First-principles data

a shorted capacitor of polar (Pca21) HfO2 (111) between Ru(0001) electrodes, 6 cation planes thick, hcp Ru strained to fit the film, abrupt single-domain model, polarization counted from cubic fluorite, with 1/2 H added for each outermost cation at its top interface, polarized toward the top interface by RPBE on r2SCAN+rVV10 geometries (remark: the same calculation in HSE06 missed its lab check) → conduction-band offset from the electrode Fermi level (P away from the interface) 1.95 eV, electron injection barrier at the electrode to which the polarization points 2.07 eV, Schottky barrier for holes ΦBp (P away from the contact) 2.61 eV, p-type SBH (polarization into the interface) 2.50 eV
a shorted capacitor of wurtzite AlN (0001) between Ru(0001) electrodes, 8 cation planes thick, hcp Ru strained to fit the film, abrupt single-domain model, with 2/3 N added for each outermost cation at its top interface, polarized away from the top interface by TASK on r2SCAN+rVV10 geometries (remark: the same calculation in HSE06 missed its lab check) → conduction-band offset from the electrode Fermi level (P away from the interface) 2.57 eV, electron injection barrier at the electrode to which the polarization points 3.95 eV, Schottky barrier for holes ΦBp (P away from the contact) 3.47 eV, p-type SBH (polarization into the interface) 2.08 eV
a shorted capacitor of polar (Pca21) Hf0.5Zr0.5O2 (001) between W(110) electrodes, 8 cation planes thick, ordered alloy, bcc W strained to fit the film, abrupt single-domain model, polarization counted from cubic fluorite, with Mo in place of the metal of the electrode's first plane at its top interface, polarized toward the top interface by PBEsol with a finer k-mesh on r2SCAN+rVV10 geometries (remark: the same calculation in HSE06 missed its lab check) → conduction-band offset from the electrode Fermi level (P away from the interface) 1.29 eV, electron injection barrier at the electrode to which the polarization points 1.39 eV, Schottky barrier for holes ΦBp (P away from the contact) 2.77 eV, p-type SBH (polarization into the interface) 2.66 eV
MoN(0001)/w-ZnO(0001)/MoN(0001) junction in short circuit with N termination of both electrodes, 8 cation layers thick, NiAs-type MoN strained to match the film, abrupt interfaces, single domain by HSE06 band edges on the r2SCAN+rVV10 line-up (remark: this method missed its lab check; an electrode reconstructed; carriers spilled into the film in r2SCAN+rVV10, so barriers and fields reflect a pinned band edge, not the interface) → conduction-band offset from the electrode Fermi level (P away from the interface) 1.86 eV, electron injection barrier at the electrode to which the polarization points 1.36 eV, Schottky barrier for holes ΦBp (P away from the contact) 0.70 eV, p-type SBH (polarization into the interface) 1.20 eV
RhAl(001)/KNbO₃(001)/RhAl(001) capacitor (P4mm film, Rh-terminated electrodes) under short-circuit boundary conditions, NbO₂-terminated bottom, KO-terminated top, 16 cation monolayers, CsCl-prototype RhAl electrodes strained to match the film, abrupt single-domain supercell, polarization pointing toward the top electrode by TASK on r2SCAN+rVV10 geometries (remark: the same calculation in HSE06 missed its lab check; the electrode is strained by up to 5.6%; sensitive to the k-mesh; carriers spilled into the film in r2SCAN+rVV10, so barriers and fields reflect a pinned band edge, not the interface) → conduction-band offset from the electrode Fermi level (P away from the interface) 0.09 eV, electron injection barrier at the electrode to which the polarization points -0.24 eV, Schottky barrier for holes ΦBp (P away from the contact) 2.35 eV, p-type SBH (polarization into the interface) 2.68 eV
short-circuited Ir(111)/Hf₀.₅Zr₀.₅O₂(111)/Ir(111) capacitor with the film in the ferroelectric Pca2_1 phase, 6 cation planes thick, ordered alloy, fcc Ir strained to fit the film, abrupt single-domain model, polarization counted from cubic fluorite, with 1 O added for each outermost cation at its top interface, polarized toward the top interface by r2SCAN+rVV10 (remark: the same calculation in HSE06 missed its lab check) → conduction-band offset from the electrode Fermi level (P away from the interface) 2.22 eV, electron injection barrier at the electrode to which the polarization points 3.17 eV, Schottky barrier for holes ΦBp (P away from the contact) 2.37 eV, p-type SBH (polarization into the interface) 1.42 eV
shorted capacitor of monoclinic (P21/c) Hf0.5Zr0.5O2 (001) between RuAl(110) electrodes, 8 cation planes thick, ordered alloy, clamped to the polar phase's lattice, twofold axis a along the polar phase's long axis, CsCl-type RuAl strained to fit the film, abrupt single-domain model by HSE06 band edges on the r2SCAN+rVV10 line-up (remark: this method missed its lab check) → electron barrier height averaged over both interfaces 1.67 eV, hole barrier height averaged over both interfaces 3.80 eV
a shorted capacitor of polar (Pca21) Hf0.5Zr0.5O2 (001) between Mo(110) electrodes, 8 cation planes thick, ordered alloy, bcc Mo strained to fit the film, abrupt single-domain model, polarization counted from cubic fluorite, with Mg in place of all the outermost cations and 1 O removed for each outermost cation at its top interface, polarized toward the top interface by LDA on r2SCAN+rVV10 geometries (remark: the same calculation in HSE06 missed its lab check; the film became distorted at an interface) → conduction-band offset from the electrode Fermi level (P away from the interface) 1.39 eV, electron injection barrier at the electrode to which the polarization points 1.97 eV, Schottky barrier for holes ΦBp (P away from the contact) 2.60 eV, p-type SBH (polarization into the interface) 2.02 eV
short-circuited TiC(111)/ZnO(0001)/TiC(111) capacitor with a wurtzite film and C-terminated electrodes, 8-cation-layer monodomain film, abrupt interfaces, NaCl-type TiC strained to match by LDA on r2SCAN+rVV10 geometries (remark: the same calculation in HSE06 missed its lab check; the electrode is strained by up to 5.7%; an electrode reconstructed; sensitive to the k-mesh; a band edge is near the Fermi level in r2SCAN+rVV10, so carriers may spill into the film) → conduction-band offset from the electrode Fermi level (P away from the interface) -1.29 eV, electron injection barrier at the electrode to which the polarization points -0.50 eV, Schottky barrier for holes ΦBp (P away from the contact) 2.05 eV, p-type SBH (polarization into the interface) 1.25 eV
a shorted capacitor of tetragonal (P4mm) BaTiO3 (001) between Rh-ended RhAl(001) electrodes, 17 cation planes thick, ending in TiO2, CsCl-type RhAl strained to fit the film, abrupt single-domain model by PBEsol in Quantum ESPRESSO on r2SCAN+rVV10 geometries (remark: the same calculation in HSE06 missed its lab check; the electrode is strained by up to 5.7%; carriers spilled into the film in r2SCAN+rVV10, so barriers and fields reflect a pinned band edge, not the interface) → conduction-band offset from the electrode Fermi level (P away from the interface) 0.18 eV, electron injection barrier at the electrode to which the polarization points -0.28 eV, Schottky barrier for holes ΦBp (P away from the contact) 1.64 eV, p-type SBH (polarization into the interface) 2.09 eV
a shorted capacitor of polar (Pca21) Hf0.5Zr0.5O2 (001) between Ta-ended TaN(111) electrodes, 8 cation planes thick, ordered alloy, rock-salt TaN strained to fit the film, abrupt single-domain model, polarization counted from cubic fluorite, with 1 O added for each outermost cation at its top interface, polarized toward the top interface by PBEsol on r2SCAN+rVV10 geometries (remark: the same calculation in HSE06 missed its lab check; an electrode reconstructed) → conduction-band offset from the electrode Fermi level (P away from the interface) 0.82 eV, electron injection barrier at the electrode to which the polarization points 0.63 eV, Schottky barrier for holes ΦBp (P away from the contact) 3.23 eV, p-type SBH (polarization into the interface) 3.43 eV
Mo(110)/w-Al₀.₆₇Sc₀.₃₃N(0001)/Mo(110) capacitor in short circuit, 8 cation planes thick, ordered alloy with zigzag chains of the rarer cation, bcc Mo strained to fit the film, abrupt single-domain model, with Nb in place of the metal of the electrode's first plane at its top interface, polarized toward the top interface by HSE06 band edges on the r2SCAN+rVV10 line-up (remark: this method missed its lab check) → conduction-band offset from the electrode Fermi level (P away from the interface) 1.39 eV, electron injection barrier at the electrode to which the polarization points 1.71 eV, Schottky barrier for holes ΦBp (P away from the contact) 2.86 eV, p-type SBH (polarization into the interface) 2.54 eV
(001)-oriented polar orthorhombic ZrO₂ (space group Pca2_1) between short-circuited (110)-oriented molybdenum electrodes, 8 cation planes thick, bcc Mo strained to fit the film, abrupt single-domain model, polarization counted from cubic fluorite, with 1/2 N added for each outermost cation at its top interface, polarized toward the top interface by TASK on r2SCAN+rVV10 geometries (remark: the same calculation in HSE06 missed its lab check) → conduction-band offset from the electrode Fermi level (P away from the interface) 1.64 eV, electron injection barrier at the electrode to which the polarization points 1.04 eV, Schottky barrier for holes ΦBp (P away from the contact) 3.51 eV, p-type SBH (polarization into the interface) 4.10 eV
polar tetragonal (P4mm) PbTiO₃(001) slab between the (001) faces of two short-circuited platinum electrodes, 17 cation planes thick, ending in TiO2, fcc Pt strained to fit the film, abrupt single-domain model, with Al in place of all the outermost cations at its top interface, polarized toward the top interface, reached by spontaneous reversal from the opposite polarity by TASK on r2SCAN+rVV10 geometries (remark: the same calculation in HSE06 missed its lab check; carriers spilled into the film in r2SCAN+rVV10, so barriers and fields reflect a pinned band edge, not the interface) → conduction-band offset from the electrode Fermi level (P away from the interface) 0.90 eV, electron injection barrier at the electrode to which the polarization points -0.04 eV, Schottky barrier for holes ΦBp (P away from the contact) 1.61 eV, p-type SBH (polarization into the interface) 2.55 eV
MFM capacitor at V = 0 (film: Pca21 Hf₀.₅Zr₀.₅O₂ (001), both electrodes: TiN (111) with Ti termination), N = 8 cation planes, ordered alloy, strained rock-salt TiN fitted to the film, atomically sharp single-domain model, polarization referenced to cubic fluorite, Mo replacing the electrode metal in the plane touching the top interface, polarization directed away from the top interface by HSE06 band edges on the r2SCAN+rVV10 line-up (remark: this method missed its lab check; the film became distorted at an interface) → conduction-band offset from the electrode Fermi level (P away from the interface) 1.79 eV, electron injection barrier at the electrode to which the polarization points 0.82 eV, Schottky barrier for holes ΦBp (P away from the contact) 3.94 eV, p-type SBH (polarization into the interface) 4.91 eV
polar tetragonal (P4mm) PbZr₀.₅Ti₀.₅O₃(001) slab between the (001) faces of two short-circuited iridium electrodes, 16 cation planes thick, ending in (Zr,Ti)O2 below and PbO above, ordered alloy, fcc Ir strained to fit the film, abrupt single-domain model, polarized away from the top interface by TASK on r2SCAN+rVV10 geometries (remark: the same calculation in HSE06 missed its lab check; a band edge is near the Fermi level in r2SCAN+rVV10, so carriers may spill into the film) → conduction-band offset from the electrode Fermi level (P away from the interface) 1.77 eV, electron injection barrier at the electrode to which the polarization points 0.39 eV, Schottky barrier for holes ΦBp (P away from the contact) 1.66 eV, p-type SBH (polarization into the interface) 3.03 eV
MFM capacitor at V = 0 (film: Pca21 Hf₀.₅Zr₀.₅O₂ (001), both electrodes: IrO₂ (100) with O termination), 8 cation planes thick, ordered alloy, rutile IrO2 strained to fit the film, abrupt single-domain model, polarization counted from cubic fluorite, with 1/2 O removed for each outermost cation at its top interface, polarized toward the top interface by PBEsol with a finer k-mesh on r2SCAN+rVV10 geometries (remark: the same calculation in HSE06 missed its lab check; an electrode reconstructed; the film became distorted at an interface) → conduction-band offset from the electrode Fermi level (P away from the interface) 3.13 eV, electron injection barrier at the electrode to which the polarization points 1.42 eV, Schottky barrier for holes ΦBp (P away from the contact) 0.90 eV, p-type SBH (polarization into the interface) 2.61 eV
a shorted capacitor of polar (Pca21) Hf0.5Zr0.5O2 (001) between Pd(111) electrodes, 8 cation planes thick, ordered alloy, fcc Pd strained to fit the film, abrupt single-domain model, polarization counted from cubic fluorite by LDA on r2SCAN+rVV10 geometries (remark: the same calculation in HSE06 missed its lab check; the electrode is strained by up to 5.4%) → conduction-band offset from the electrode Fermi level (P away from the interface) 2.02 eV, electron injection barrier at the electrode to which the polarization points 2.64 eV, Schottky barrier for holes ΦBp (P away from the contact) 1.97 eV, p-type SBH (polarization into the interface) 1.35 eV
a shorted capacitor of polar (Pca21) Hf0.5Zr0.5O2 (001) on Ti-ended TiN(111) and under Al(111), 8 cation planes thick, ordered alloy, rock-salt TiN and fcc Al strained to fit the film, abrupt single-domain model, polarization counted from cubic fluorite, polarized toward the top interface by PBEsol on r2SCAN+rVV10 geometries (remark: the same calculation in HSE06 missed its lab check; the top electrode is strained by up to 6.9%; an electrode reconstructed) → conduction-band offset from the electrode Fermi level (P away from the interface) 0.85 eV, electron injection barrier at the electrode to which the polarization points 1.51 eV, Schottky barrier for holes ΦBp (P away from the contact) 3.21 eV, p-type SBH (polarization into the interface) 2.55 eV
shorted capacitor of polar (Pca21) Hf0.5Zr0.5O2 (001) on Ti-ended TiN(111) and under Ta(110), 8 cation planes thick, ordered alloy, rock-salt TiN and bcc Ta strained to fit the film, abrupt single-domain model, polarization counted from cubic fluorite, polarized toward the top interface by PBEsol on r2SCAN+rVV10 geometries (remark: the same calculation in HSE06 missed its lab check) → conduction-band offset from the electrode Fermi level (P away from the interface) 0.81 eV, electron injection barrier at the electrode to which the polarization points 1.47 eV, Schottky barrier for holes ΦBp (P away from the contact) 3.25 eV, p-type SBH (polarization into the interface) 2.59 eV
MFM capacitor at V = 0 (film: Pca21 ZrO₂ (001), both electrodes: ZrB₂ (0001) with Zr termination), single-domain slab with 8 cation planes, ZrB₂ in the AlB₂ structure strained to fit it, atomically abrupt interfaces, polarization measured from the cubic fluorite structure by r2SCAN+rVV10 (remark: the same calculation in HSE06 missed its lab check; the film became distorted at an interface) → conduction-band offset from the electrode Fermi level (P away from the interface) 0.87 eV, electron injection barrier at the electrode to which the polarization points 0.46 eV, Schottky barrier for holes ΦBp (P away from the contact) 3.52 eV, p-type SBH (polarization into the interface) 3.92 eV
(001)-oriented polar orthorhombic ZrO₂ (space group Pca2_1) between short-circuited (110)-oriented tungsten electrodes, 8 cation planes thick, bcc W strained to fit the film, abrupt single-domain model, polarization counted from cubic fluorite, with 1/2 H added for each outermost cation at its top interface, polarized away from the top interface by r2SCAN+rVV10 (remark: the same calculation in HSE06 missed its lab check) → conduction-band offset from the electrode Fermi level (P away from the interface) 1.56 eV, electron injection barrier at the electrode to which the polarization points 1.92 eV, Schottky barrier for holes ΦBp (P away from the contact) 2.86 eV, p-type SBH (polarization into the interface) 2.50 eV
CoAl(001)/PbTiO₃(001)/CoAl(001) capacitor (P4mm film, Co-terminated electrodes) under short-circuit boundary conditions, TiO₂-terminated bottom, PbO-terminated top, 16 cation monolayers, CsCl-prototype CoAl electrodes strained to match the film, abrupt single-domain supercell, polarization pointing toward the top electrode by spin-polarized r2SCAN+rVV10 on geometries relaxed without spin (remark: the same calculation in HSE06 missed its lab check; carriers spilled into the film in r2SCAN+rVV10, so barriers and fields reflect a pinned band edge, not the interface) → conduction-band offset from the electrode Fermi level (P away from the interface) 0.89 eV, electron injection barrier at the electrode to which the polarization points -0.19 eV, Schottky barrier for holes ΦBp (P away from the contact) 1.11 eV, p-type SBH (polarization into the interface) 2.19 eV
Mo(111)/w-Al₀.₈₆B₀.₁₄N(0001)/Mo(111) capacitor in short circuit, 8 cation layers thick, ordered alloy with zigzag minority-cation chains, bcc Mo strained to match the film, abrupt interfaces, single domain by r2SCAN+rVV10 (remark: the same calculation in HSE06 missed its lab check) → conduction-band offset from the electrode Fermi level (P away from the interface) 3.20 eV, electron injection barrier at the electrode to which the polarization points 2.38 eV, Schottky barrier for holes ΦBp (P away from the contact) 1.85 eV, p-type SBH (polarization into the interface) 2.67 eV